crystal, symmetry, case, method, conduction-band effective mass [m₀]
Al2GaP3, P3m1, "-2.4% biaxial strain parallel to (0001), zero out-of-plane strain", LDA, 0.32
AlSc2In3N6, P31m, -, GGA-PBE, 0.20
AlInSc2O6, P-6m2, at 16 GPa, GGA-PBE, 0.63
GaBN2, P-4m2, -, AM05, 0.45